DFT results

r²SCAN+rVV10 run on ScSeS (P1̄) finished: formation energy = -1.73 eV atom⁻¹
r²SCAN+rVV10 run on Y₅Co₅Ga (Cmcm) finished: formation energy = -0.19 eV atom⁻¹
r²SCAN+rVV10 run on germanium(II) oxide (GeO) (P2₁2₁2₁) finished: formation energy = -1.22 eV atom⁻¹ [experiment: GeO (phase not stated): formation enthalpy -262 kJ/mol (298 K)]
DFT (r2SCAN) run on Sc₂NiGaGe₅ (Amm2) finished: formation energy = -0.45 eV atom⁻¹
DFT (r2SCAN) run on Ce₂Ir₃Al₉ (Cmcm) finished: formation energy = -0.90 eV atom⁻¹
DFT (r2SCAN) run on MgGeTeO₆ (P3̄1c) finished: formation energy = -1.79 eV atom⁻¹
rev-vdW-DF2 run on aurous sulfide (Au₂S) (Pn3̄m) finished: formation energy = -0.02 eV atom⁻¹
DFT (r2SCAN) run on Ba5V3O13 (P63/m) finished: formation energy = -3.02 eV atom⁻¹